Calculated properties

Within r2SCAN+rVV10, hexagonal dysprosium indate is found to have a volume of 13.9 Å³ per atom.
Within the bands' velocities (r2SCAN, with PBEsol's spin-orbit correction), Hf3BN2 (Immm) is found to have a plasma energy in r2SCAN, with any correction for spin-orbit coupling of 5.26 eV.